OPbSnSr2 (#123)
functional: hybrid DFT (HSE06)
remark: doubtful: the cell and its end members may not have kept one structure
enthalpy of mixing ΔH_mix from the Pm-3m end members Sr3SnO and Pb3SnO: -63.28 meV/atom